DFT results

At the r2SCAN meta-GGA level, the complex formed by an aluminum-for-gallium substitution and a gallium-site vacancy in wurtzite GaN in P63mc (charge -1, C1 symmetry, atom: the defect's Al, with 4 N as neighbours) shows a largest wavenumber from the one-atom partial Hessian (rest of the lattice frozen) of 507 cm-1, a single-atom vibrational frequency along the axis of intermediate stiffness with all other atoms frozen of 452 cm-1 and an Einstein wavenumber along the softest principal axis (all other atoms fixed) of 435 cm-1. At the HSE06-D3(BJ)//r2SCAN+rVV10 level, the etch step ClF3(g) → ClF2 (on 1 O) + F (on 1 Zr) (ClF3 breaking its Cl-F bond) on bare (-111) surface of monoclinic ZrO2 (1.33 nm² slab model) shows a theoretical gap between the highest occupied and lowest unoccupied levels of the thin slab before reaction, including surface states of 5.25 eV, a HOMO level of the slab before the etch step (E_vac = 0) of -7.57 eV and a lowest unoccupied level of the slab relative to the vacuum level before reaction of -2.32 eV. According to LC-ωPBE-D3(BJ)/SMD//B3LYP-D4, the aqueous oxidation of the Si-Si bond of SiHF2-SiH3 (a cluster model of silicon) by H2O2 with NH3 (3 further explicit waters, etchant at 1 mol/L, its parts already together, multistep oxidation) (remark: this method missed its lab check) has a maximum Gibbs energy rise from the reactants or any minimum to a later transition state at 25 °C of 49.0 kJ mol⁻¹ and a log₁₀(k_TST/s⁻¹) per bond (25 °C, [preassociated etchant] = 1 M) of 4.2. At the r2SCAN meta-GGA level, Ta diffusion along the Σ11 (113)[1-10] symmetric tilt grain boundary in fcc Rh (remark: this method missed its lab check) shows a relative stability of substitutional Ta (energy above the lowest-energy Ta state there) of 0.00 eV and an energy of the Ta_Rh–V_Rh pair relative to the most stable Ta state there of 1.43 eV. At the HSE06 (partly with r2SCAN force constants) + T-matrix and Boltzmann transport level, a chromium-for-aluminum substitution in wurtzite AlN (neutral defect with 3 unpaired electrons, concentration 1 × 10²⁰ cm⁻³, directionally averaged) (remark: the same calculation in r2SCAN missed its lab check; leaves out scattering by the defect's spin or reorientation; from a small supercell, whose images affect the defect strongly; the force constants are rough) shows a loss of lattice thermal conductivity (LTC) at 300 K of 59 % and an excess thermal resistivity at 300 K of 4.2 m K/kW. According to LAK on r2SCAN geometries, a Zn atom (bonded to 4 O; 3.78 Å from the defect) at interstitial H (charge -1; as a hydroxyl; nearest metals Ga at 2.4 Å, Ga at 2.5 Å, Zn at 2.8 Å, Ga at 2.8 Å and Zn at 3.3 Å) in Ga-Zn-O in the amorphous phase (Ga:Zn at. ratio 1:2) (remark: such values missed their lab check; a learned potential made the glass; it may ionize in a larger cell; metals trap two of the electrons, and in HSE06 such forms are almost never as stable as charge +1; includes a lasting rearrangement of the glass) has a ⁶⁷Zn quadrupole coupling C_Q (eQV_zz/h) of 18.3 MHz. At the r2SCAN-D4/SMD//B3LYP-D4 with 12 explicit outer waters level, the dissociation of aqueous [La(H3SiO4)(H2O)7]²⁺ into [La(H3SiO4)(OH)(H2O)6]⁺ and H⁺ (ligand, in any protonation state: silicate) (remark: the same calculation in ωB97M-V/SMD missed its lab check; the method's mean absolute error on like measurements is 2.6 log units) shows a dissociation constant (pKa, 25 °C) of 6.3. At the harmonic transition-state theory on RPBE//rev-vdW-DF2 level, the dissociation of adsorbed MoO2I2 into adsorbed MoOI2 and O on CH3-precovered Mo(110) (7.1 CH3 per nm²) (lateral cell area: 1.12 nm²) (remark: the saddle has no imaginary mode on a rigid slab; may be too fast, as any rise to the separated fragments isn't counted) shows a log10 of the rate constant of the forward reaction in s⁻¹ at 200 °C of 6.4, a log10 of the rate constant of the forward reaction in s⁻¹ at 300 °C of 7.5, a log10 of the rate constant of the forward reaction in s⁻¹ at 400 °C of 8.3 and a log10(reaction probability per collision from the gas) at 300 °C, site blocking by the layer ignored of -7.7.